Crystal; System; Method; Remark; Result
m-HfO2; zirconium on the hafnium site (Zr_Hf), total magnetization (μB): 0 for q = 0, 1 for q = -1; DFT (r2SCAN); "one charge would lose its carrier to a band; from an extrapolated curve; such barriers missed their lab check, and real ones can be far lower"; "classical capture barrier from the configuration-coordinate curves (electron capture at charge 0) 0.19 eV; Marcus capture barrier (electron capture at charge 0) 0.20 eV"
GaN; chromium on the gallium site (Cr_Ga), total magnetization (μB): 3 for q = 0, 4 for q = -1; HISS; such barriers missed their lab check, and real ones can be far lower; "classical capture barrier from the configuration-coordinate curves (electron capture at charge 0) 0.00 eV; Marcus capture barrier (electron capture at charge 0) 0.00 eV; Marcus capture barrier (hole capture at charge -1) 1.67 eV"